Computed values

Crystal	Symmetry	Case	Method	Remark	Result
tetragonal P42/nmc HfO₂ with In substituting 12.5% of the cation sites and charge-compensating vacancies on 3.12% of the O sites	-	zero stress, one Hf₂₈In₄O₆₂ special quasirandom structure (SQS)	DFT (r2SCAN)	the same calculation in r2SCAN+rVV10 missed its lab check; the tetragonal cell is distorted, and is tetragonal only on average	total energy relative to the ferroelectric orthorhombic phase (Pca21) 13.1 meV per formula unit
the gas-phase reaction Al(CH3CH(CH2)CH3)2(acac) → AlH(CH3CH(CH2)CH3)(acac) + CH3C(CH2)CH3	-	acac: acetylacetonate	transition-state theory on ωB97M(2)//PBE0-D3(BJ) with Lindemann falloff	the same calculation in ωB97M-V missed its lab check on main-group rates	log10(k/s⁻¹) at 300 °C and 100 Pa N₂ -5.4
bilayer InSe (parallel, AbbA BccB → AbbA CaaC sliding)	-	anion sites in capitals, lowest plane first, at a biaxial strain of -2%	rev-vdW-DF2	not checked against measurements; sensitive to the choice of valence shells	shear domain wall energy γDW from the Frenkel-Kontorova model 0.610 eV/nm; tensile-type domain boundary energy (Frenkel-Kontorova) 1.036 eV/nm; width of a tensile stacking boundary according to the Frenkel-Kontorova model 6.11 nm
incorporated water (one molecule, as H2O or two hydroxyls) in amorphous In-Ga-Zn-O with [In]:[Ga]:[Zn] = 1:3:2	-	at a site beside a void where it rests at charge 0 as two hydroxyls, with O bonded to Ga at 1.81 Å, Zn at 1.97 Å, and O bonded to Ga at 1.91 Å, Ga at 2.05 Å, Zn at 2.24 Å	DD-PBE0	a learned potential made the glass; not checked against measurements, and a related check on crystals missed; one site in one model	ΔE(molecule → 2 OH) -0.24 eV
ruthenium (0001) surface with a quarter monolayer of oxygen adsorbed at hcp sites in a (2×2) pattern	-	reaction H2O → OH* + H* (dissociative adsorption), surface supercell of 1.01 nm²	r2SCAN+rVV10	not checked against measurements	binding energy before reaction (negative if bound) -1.01 eV; reaction energy relative to the separated reactants -0.24 eV; reaction energy ΔE, separated reactants → product, at the most favorable site found -0.74 eV
SrAl2	Imma	r2SCAN structure, axes a < c < b	LAK	-	a-axis ρ₀λ figure of merit in the constant-mean-free-path approximation 41.2 ×10⁻¹⁶ Ω m²; ρ₀λ product along b (constant mean free path approximation) 103 ×10⁻¹⁶ Ω m²; (ρ₀λ)_c, constant mean free path 87.8 ×10⁻¹⁶ Ω m²; ρλ product (constant mean free path, from the direction-averaged conductivity) 66.1 ×10⁻¹⁶ Ω m²
NF3 adsorbed on α-cristobalite SiO2(101) with 4.9 single silanols per nm²	-	coverage 0.61 per nm², intact	rev-vdW-DF2//r2SCAN+rVV10	the same calculation in r2SCAN+rVV10 missed its lab check	adsorption energy, defined as E(adsorbate/surface) − E(surface) − E(free adsorbate) -0.18 eV
formation of Mo(HBr)(NH)Br* from Mo(NH₂)Br₂* on the Mo/N-terminated (001) surface of β-Mo₂N	-	-	harmonic transition-state theory on optB88-vdW//rev-vdW-DF2	the same calculation in rev-vdW-DF2 missed its lab check on barriers; only an estimate, as no saddle converged	log10 k_fwd (s⁻¹) at 200 °C -7.8; log10 k_fwd (s⁻¹) at 300 °C -4.1; log10 k_fwd (s⁻¹) at 400 °C -1.4
bare amorphous HfO2	-	etch step *HfF + HF(g) → *HfF-F + H (on 1 O) (HF splitting its H-F bond; once the site has reacted with 1 HF), 1.19 nm² cell	transition-state theory on ωB97M-V//r2SCAN+rVV10	not checked against measurements; one patch of a glass that a learned potential made	log10(rate/s⁻¹) per free site, from the gas at 1 Torr and 250 °C 4.1; log10(rate/s⁻¹) per free site, from the gas at 1 Torr and 600 °C 3.5; log10 k_ads→TS (s⁻¹) at 25 °C, adsorbed state as reactant 6.0; log10 k_ads→TS (s⁻¹) at 250 °C, adsorbed state as reactant 8.6; log10 k_ads→TS (s⁻¹) at 600 °C, adsorbed state as reactant 9.9
the gas-phase dissociation S(O)H2 → S(O)H + H	-	-	ωB97M-V//ωB97X-D3(BJ)	not checked against measurements	BDE at 0 K 2.37 eV
A15 Mo₃Ge	-	-	PBEsol + Boltzmann transport	the same calculation in r2SCAN missed its lab check	intrinsic (phonon-limited) resistivity ρ at 295 K 14.7 μΩ·cm; intrinsic (phonon-limited) resistivity ρ at 373 K 19.0 μΩ·cm; intrinsic (phonon-limited) resistivity ρ at 673 K 35.2 μΩ·cm
a-SiO₂ with OH:Si = 1:6 (Si₃₆O₇₅H₆ cell)	-	reaction Si-OH + HF → Si-F + H2O of one molecule with one Si-OH bond, one site selected for a low-lying product, d(Si–O) = 1.6 Å, ∠Si–O–H = 118°, attacked Si with 4 O neighbors, leaving O with 1 H and 1 Si	r2SCAN on r2SCAN+rVV10 geometries	not checked against measurements; the glass is a bond-switching model	ΔE(free molecule + empty glass → pre-reaction complex) -0.20 eV
otherwise H-covered Si(111)	-	reaction I* + H* → HI(g) (recombinative desorption) at two neighbouring top atoms (Si-I and Si-H), 1.15 nm² cell	RPBE//r2SCAN+rVV10	r2SCAN+rVV10 missed its lab check on barriers; no saddle was found	forward reaction barrier, Ea,fwd 2.79 eV
AlF* and N(CH₃)₂* formation from Al(N(CH₃)₂)F* on the RhAl(110) surface terminated by aluminum and rhodium	-	-	RPBE//rev-vdW-DF2	-	activation barrier relative to the adsorbed reactant 0.80 eV
H₂ adsorbed on Mo(110) already carrying 7.1 F adatoms per square nanometre	-	A = 1.12 nm²	rev-vdW-DF2	this method missed its lab check on clean surfaces; the layer rearranges into a higher form than its reference, and a lower one may exist; it may split as it lands	adsorption energy penalty vs. the clean surface (positive = weaker binding) 0.30 eV
reaction Al(C2H5)(dmap)* → Al(dmap)* + C2H5* on Al-terminated θ-CuAl2(001)	-	dmap: 1-dimethylamino-2-propoxide	optB88-vdW//rev-vdW-DF2	this method puts whole depositions too far uphill	reaction energy with each species adsorbed separately 0.28 eV
SiH4 adsorbed on bare Si0.5Ge0.5(100), with buckled dimers (p(2×2))	-	coverage 0.82 per nm², intact	ωB97M-V//r2SCAN+rVV10	the same calculation in r2SCAN+rVV10 missed its lab check; one random arrangement of the alloy	adsorption energy, defined as E(adsorbate/surface) − E(surface) − E(free adsorbate) -0.54 eV
amorphous Al₂O₃ with an OH coverage of 7.2 nm⁻²	-	etch step *Al + *OH + HF(g) + H2O(g) → *Al-F + H2O(g) + H2O(g) (HF turning OH into H2O, with H2O as the proton's relay), cell area 1.11 nm²	rev-vdW-DF2//r2SCAN+rVV10	not checked against measurements; one patch of a glass that a learned potential made; the surface is metastable, as it has a lower form	E_coads of both molecules before reaction (negative if bound) -1.51 eV; reaction energy from the separated reactants to the separated products -0.49 eV; overall reaction energy at the most favorable site found, separated reactants to separated products -0.68 eV; reaction energy before product desorption, relative to the separated reactants -1.42 eV
polar Pca2₁ HfO₂ with cation-site fractions of 3.12% In and 3.12% Nb	-	zero stress, single Hf₃₀InNbO₆₄ SQS, homogeneous polarization switching via the tetragonal phase	DFT (r2SCAN)	the same calculation in r2SCAN+rVV10 missed its lab check; real films switch at far lower fields	Ec,int from the path's maximum slope, forward direction 17.3 MV/cm; intrinsic switching field from the maximum slope of the energy path, backward 16.8 MV/cm
anatase TiO2 with 1 Y for Ti and 1 interstitial H in 16 formula units	-	lowest arrangement found, stress-free, space group Pm, the ideal anatase cell's axes a ≤ b, single domain at 0 K and fixed strain	DFT-PBEsol	the same calculation in r2SCAN+rVV10 missed its lab check	relative permittivity εr in the a direction from the D–E chord between ±1 MV/cm 59.4; induced polarization along the a axis at E = 1 MV/cm 5.17 μC/cm2; energy storage density at 1 MV/cm along the a axis 2.56 J/cm³
reaction Ta((CH3)3CN)(N(CH3)2)2(NH3)* → Ta((CH3)3CN)(N(CH3)2)2(NH2)* + H* on N-terminated ε-TaN(10-11)	-	-	RPBE//rev-vdW-DF2	-	activation barrier relative to the adsorbed reactant 0.93 eV
C	Fd-3m	Ru on C's site, in its lowest form at each charge	DD-r2SCAN	-	ΔV_rel (q = -1, EF = EV) 12.8 Å3; relaxation volume at charge -1, Fermi level at the bottom of the conduction band 12.0 Å3; biaxial strain coefficient of the formation energy ((001) plane, tensile strain positive) in charge state -1, Fermi energy at the valence-band maximum -670 meV/%; strain sensitivity of the defect formation energy under [110] uniaxial tensile stress, signed minimum over orientations (q = -1, Fermi level at VBM) -360 meV/%; max ∂E_form/∂ε for [110] uniaxial stress, tension positive, maximum taken over orientations, charge state q = -1, εF = VBM -304 meV/%
third transition state in the aqueous cleavage of the Si-N bond of Si(OSiH3)3-NHSiH3 (a cluster model of silicon oxynitride) by water	-	3 further explicit waters, in pure water, associative path; at this point: H transfer	ωB97M-V/SMD//B3LYP-D4	-	Wiberg bond index of the Si–N bond to the leaving group 0.61; IAO charge on the central Si atom 1.82 e; leaving N atom charge (IAO) -1.08 e
SiHCH₃(ads) → SiCH₃(ads) + H(ads) on Si-terminated tetragonal MoSi₂(112)	-	-	harmonic transition-state theory on optB88-vdW//rev-vdW-DF2	the same calculation in rev-vdW-DF2 missed its lab check on barriers; the surface itself rearranges	log10 of the reverse reaction rate per site in s⁻¹ at unit coverages and 300 °C 5.9